PBE+D3(BJ) run on Au3CuBi2In2Sn [P3m1] (remark: doubtful: the cell and its end members may not have kept one structure) finished: energy of mixing from Au3Bi3In2Sn and Au3Cu3In2Sn in the P3m1 structure = 24.21 meV/atom